* hexagonal CaHgCdF6 in No. 174, (10-11) surface: r2SCAN+rVV10 surface formation energy 0.81 J m-2
* monoclinic Y2HfSnW2O12 in No. 3, (012) surface: DFT-r2SCAN surface formation energy 0.85 J m-2
* orthorhombic CuMg4O5 in No. 58, (120) surface: r2SCAN+U surface formation energy 1.21 J m-2
* monoclinic NaPt2Au3O6 in No. 12, (130) surface: DFT-r2SCAN (remark: may be polar) surface formation energy 1.03 J m-2
* ZrReSi in P-62m, (11-21) surface: DFT-r2SCAN surface formation energy 2.63 J m-2
* monoclinic CaHf2ZrN4 in No. 10, (111) surface: DFT-r2SCAN surface formation energy 1.40 J m-2
* Ni3Al2Si3 in R3m, (11-20) surface, no spin: DFT-r2SCAN surface formation energy 1.54 J m-2
* orthorhombic CaCdBe(SO4)F4 in No. 38, (001) surface: DFT-r2SCAN surface formation energy 0.44 J m-2